Simulation summary

Calculations on As4 La2 Mn1 Pt3 (P-4m2) (ferromagnetic (100) planes stacked antiferromagnetically) with PBEsol yield a volume of 19 Å3/atom.
Calculations on Ag2 Cd2 Ga1 In1 (Pm) with PET-OMAD-S (machine-learned potential) yield a volume of 19 Å3/atom.